When monoclinic As3I3Sb4 (space group #12) (+1% biaxial strain in the (001) plane) is calculated with PBE+D3(BJ), the a is 21.48 Å, the unit-cell parameter b is 4.063 Å, the unit cell dimension c is 6.850 Å, the ρ is 6.076 g/cm^3, the mean nearest-neighbour distance is 2.809 Å and the shortest Sb–neighbor distance in the first coordination shell is 2.809 Å. When tetragonal HfN5Nb2Zr2 (space group #107) is calculated with DFT (PBEsol), the electronic DOS in a window of about ±0.2 eV centered on the Fermi energy is 0.344 states/eV per atom. We ran DFT (r2SCAN) on trigonal N6NbTi2W3 (space group #156) and found that its formation energy from the elements is -0.91 eV atom⁻¹. We ran DFT (PBEsol) on Sc4InAl2GaN8 (space group P2/m) and found that its average electron effective mass is 0.26 m_0. We ran DFT (r2SCAN) on AgPbAs (space group P42/mmc) and found that its electronic DOS in a window of about ±0.2 eV centered on the Fermi energy is 0.207 states/eV per atom. When a sheet of Pb4Te3Se is calculated with DFT (PBE) (remark: doubtful), the ionisation energy is 4.59 eV. We ran DFT (r2SCAN) on tetragonal NiRu2Zn (space group #123) and found that its atomic volume is 12.8 Å3/atom. We ran DFT (PBEsol) on trigonal Al2GaSb3 (space group #156) (at 2 GPa) and found that its volumetric strain is -3.401 %. When orthorhombic ordered Sc0.75In0.25N (space group #65) (+2% uniaxial strain along [001], other dimensions held) is calculated with HSEsol, the computed bandgap is 1.75 eV. When orthorhombic AsIn3PSb (space group #44) is calculated with DFT (PBEsol), the min. optical phonon freq. at Γ (imag. as negative) is 38.95 cm-1. We ran hybrid DFT (HSE06) on zinc-blende InP (space group F-43m) (+2% biaxial strain in the (001) plane) and found that its computed E_g^dir is 1.087 eV. In experiments on unstrained InP (sphalerite, F-43m), the band gap is 1.3 eV. We ran DFT (r2SCAN) on monoclinic AlNa3P2 (space group #15) (-3% biaxial strain in the (001) plane) and found that its computed bandgap is 1.93 eV. When SnReS4 (space group P3m1) is calculated with DFT (LDA), the magnetic moment is 0.13 μ_B/atom. We ran DFT (PBE) on alpha-silver antimony sulfide (space group #15) (remark: doubtful) and found that its m_h* (harmonic average over directions) is 1.151 m_0. We ran DFT (PBEsol) on LaAgSb2 (space group P4/nmm) (remark: doubtful) and found that its electronic DOS in a window of about ±0.2 eV centered on the Fermi energy is 0.264 states/eV per atom. We ran DFT (PBEsol) on trigonal InN3ScY (space group #156) and found that its average electron effective mass is 0.46 m_0. When tetragonal InZn2Zr (space group #123) is calculated with DFT (PBEsol), the ρ is 7.901 g/cm^3, the mean nearest-neighbour distance is 2.914 Å, the a is 4.168 Å, the unit cell dimension c is 4.075 Å and the mean In-site bond distance (CN = 12) is 2.925 Å. We ran MACE-MPA-0 (machine-learned potential) on orthorhombic Ge3NiPd2Ti3 (space group #38) and found that its min. optical phonon freq. at Γ (imag. as negative) is 87.48 cm-1. When hexagonal Mo3ReS8 (space group #187) is calculated with GFN1-xTB (tight binding) (remark: doubtful: it relaxed to a cell whose proportions differ from the given one's by over 8%; without LO-TO splitting), the highest-frequency Γ mode without LO–TO splitting is 403 cm-1. When tetragonal AlCu2InTe4 (space group #82) (+2.4% uniaxial strain along [110]) is calculated with DFT (LDA) (remark: doubtful: it includes the strain energy of another functional's geometry), the strain energy per atom is 5.372 meV atom⁻¹. We ran DFT (PBEsol) on cubic Ge6Ni7Ti4 (space group #229) and found that its atomic volume is 13.0 Å3/atom. We ran PBE+U on orthorhombic CrLa4LiO8 (space group #65) and found that its a is 5.471 Å, its unit-cell parameter b is 12.59 Å and its unit cell dimension c is 5.465 Å. We ran hybrid DFT (HSE06) on hexagonal MoSe4V (space group #187) (-2.25% biaxial strain in the (0001) plane) and found that its magnetic moment is 0.17 μ_B/atom. When TiO2 (space group P3221) (-1.2% biaxial strain in the (11-20) plane) is calculated with DFT (PBEsol) (remark: doubtful), the m_h* (harmonic average over directions) is 1.650 m_0. Measurements on unstrained TiO2 (anatase, I41/amd) find a hole mass of 0.8 m_e (298 K). We ran DFT (r2SCAN) on BaSrIn2O5 (space group Cc) (+0.5% uniaxial strain along [100]) (remark: doubtful) and found that its m_h* (harmonic average over directions) is 0.721 m_0. When rhombohedral ordered Ta0.5Nb0.5C (space group #166) is calculated with PW91, the atomic volume is 11.4 Å3/atom. When trigonal Li2MnN2 (space group #164) (+1.5% uniaxial strain along [1-100], other dimensions held) is calculated with LAK, the maximum local spin moment is 3.127 μ_B, the strain energy per atom is 1.756 meV atom⁻¹ and the axial stress under uniaxial loading (tensile positive) is 4.908 GPa. When NiCu4Al2 (space group R3m) (+1.5% biaxial strain in the (0001) plane) is calculated with DFT (PBEsol), the electronic DOS in a window of about ±0.2 eV centered on the Fermi energy is 0.392 states/eV per atom. When rhombohedral GeO6SnZn2 (space group #146) (+1.6% biaxial strain in the (10-10) plane) is calculated with DFT (PBEsol) (remark: doubtful), the m_h* (harmonic average over directions) is 2.364 m_0. We ran revPBE on Ni2CoSn (space group F-43m) (remark: not the ground state) and found that its magnetic moment is 0.38 μ_B/atom. We ran DFT (PBEsol) on cubic AlAuHf (space group #216) and found that its compression modulus is 137 GPa. When tetragonal InO8Si2V (space group #119) is calculated with DFT (PBE), the m_h* (harmonic average over directions) is 2.292 m_0.